* RbMnTe2(100) [I-4m2], film 6.5 angstroms in thickness: PBEsol electron work function 3.8 eV
* W4S5Se3 [P3m1], N_S (site 4 of 5), site fraction 1/15: MS2 (remark: doubtful) total magnetic moment per cell 0.248 μB, largest atomic spin magnetic moment 0.057 μB
* AuInSn [C2/m]: PET-OMAD-S (machine-learned potential) Hill shear modulus 11.76 GPa, Young's modulus (Voigt–Reuss–Hill average) 33.20 GPa
* Mo3Si [Fm-3m], In substituting for Si, 1 in 8: r2SCAN unit-cell parameter a 6.215 angstrom, average bond length at the dopant site (8 nearest neighbors) 2.764 angstrom, relative variation of the volume per atom 1.841 %
* 6H-ZnS, Ga_Zn (site 1 of 3), x_Ga = 5.56%: PBEsol unit-cell parameter a 3.800 angstrom, unit-cell edge length c 18.70 angstrom, average bond length at the dopant site (4 nearest neighbors) 2.441 angstrom, relative variation of the volume per atom 1.340 %
* TiWTe3S, nanosheet: r2SCAN (remark: doubtful: it includes the strain energy of another functional's geometry) mixing enthalpy ΔH_mix with respect to W2Te3S and Ti2Te3S in the same 2D structure 16.02 meV per atom
* alpha-Ta2C(11-20), film 7.7 angstroms in thickness: PBEsol electron work function 3.7 eV
* Sc3InN4 [I4/mmm], Hg_In, site fraction 1/4: MACE-MPA-0 (machine-learned potential) ΔE_sub 2.6 eV